Computed values

Mn2FeCo (Pmmm, #47), +1.5% biaxial strain in the (001) plane
functional: LDA
remark: doubtful
electronic density of states near the Fermi level (within about 0.2 eV): 1.440 states/eV per atom